Simulation summary

Formula, Symmetry, System, Method, Mean dopant–neighbour distance over the 6 closest atoms [Å]
barium titanium oxide BaTiO3, Amm2, "Zr_Ti, doped with 25% zirconium", DFT-HSE06, 2.097